1. dried a-SiO2 with strained, exposed Si atoms and 1.4 free OH groups per nm², C atom (in C4F6; bonded to F and 2 C, and to Si of the surface) of reacted hexafluorobutadiene (inserted into a surface Si-O bond), 0.69 nm⁻² coverage: r2SCAN ΔSCF on r2SCAN+rVV10 geometries (remark: its lab check passed, but had no case like this; one small patch, and a learned potential made the glass; the surface is metastable, as it has a lower form; other products may be lower) C 1s XPS binding energy referred to the vacuum level of the surface before adsorption and calibrated to a single measured peak 293.31 eV